Simulation summary

## ScCr₂AlO₆ (R3, no. 146)
CHGNet 0.3.0 (machine-learned potential) results
bulk modulus: 169 GPa

## GaBr2 (P-3m1)
r2SCAN+rVV10 results
bulk modulus: 24 GPa

## CuNi₂InSb (P3m1, no. 156)
PBEsol results
bulk modulus: 131 GPa

## Sr3Rh7Cu2 (R-3m)
PBEsol results
bulk modulus: 135 GPa

## LaRe₂B₂ (I4/mmm, no. 139)
PET-OMat-S (machine-learned potential) results
bulk modulus: 103 GPa

## SrIn2SnO6 (R-3)
PBEsol results
bulk modulus: 93 GPa

## Ni₃Pd (I4/mmm, no. 139)
PBEsol results
bulk modulus: 219 GPa

## LaHfPO₆ (P312, no. 149), in the unit cell of LaHfSbO₆
PBEsol results
bulk modulus: 84 GPa

## LiAu2Al (Fm-3m)
PBEsol results
bulk modulus: 112 GPa

## SrAl2ZrO6 (P4/mmm)
SevenNet-0 (machine-learned potential) results
bulk modulus: 201 GPa

## ZrTa2Fe3 (P4/mmm)
PBEsol results
bulk modulus: 208 GPa

## Hf₂NbS₅Te (P3m1, no. 156)
rVV10 results
bulk modulus: 38 GPa

## TiPtGe (P-43m, no. 215)
PET-OMat-S (machine-learned potential) results
bulk modulus: 129 GPa

## Ti₅TaRu₆ (Cmmm, no. 65)
PET-OMat-S (machine-learned potential) results
bulk modulus: 211 GPa

## Ta₂WCo₉ (R3m, no. 160)
EAM (force field) results
bulk modulus: 212 GPa

## YAu4Ag2 (I4/mmm)
PET-MAD-S 1.6 (machine-learned potential) results
bulk modulus: 109 GPa

## TiCo₂IrSi₅ (P3m1, no. 156)
PET-OMat-S (machine-learned potential) results
bulk modulus: 168 GPa

## Cr₃Ni (Cmmm, no. 65)
SevenNet-0 (machine-learned potential) results
remark: doubtful: it relaxed to a cell whose proportions differ from the given one's by over 8%
bulk modulus: 218 GPa

## Pd8Cu (I4/mmm)
r2SCAN results
bulk modulus: 182 GPa

## CsRbLaRuO₆ (F-43m, no. 216)
MACE-MPA-0 (machine-learned potential) results
bulk modulus: 94 GPa

## Y₃C₂ (R-3m, no. 166)
SevenNet-0 (machine-learned potential) results
bulk modulus: 66 GPa

## LiZrRhGe (F-43m, no. 216)
r2SCAN results
bulk modulus: 146 GPa

## MgZn₂Te₃ (Imm2, no. 44)
PET-MAD-S 1.6 (machine-learned potential) results
bulk modulus: 42 GPa

## Sc8Au6ZnIn (C2/m)
PET-OMAD-S (machine-learned potential) results
bulk modulus: 100 GPa